Crystal & Symmetry & Functional & Calculated VBM–CBM gap [eV] \\
\hline
Be$_2$Zn$_2$Te$_3$Se & Pm & M06 & 3.1 \\
InGa$_2$AlP$_2$As$_2$ & Cm & DFT-HSE06 & 1.7 \\